Simulation summary

Calculations on CrTaO4 (I41md, no. 109) with DFT-PBEsol yield a cell volume per atom of 10.7 Å^3/atom.

With DFT-PBE, we obtain for the (010) surface of Ta5NbC6 (C2/m) (4.8 Å film) a theoretical bandgap energy of 0.00 eV.